Computed values

monoclinic Ta2O5 (space group Cm), uniaxial ε_[001] = +4.5%, ε_⊥ = 0 by PBE => average nearest-neighbour interatomic distance 1.946 Å, d_min(Ta–first shell) 1.838 Å, maximum distance from Ta to its first-shell neighbors 2.313 Å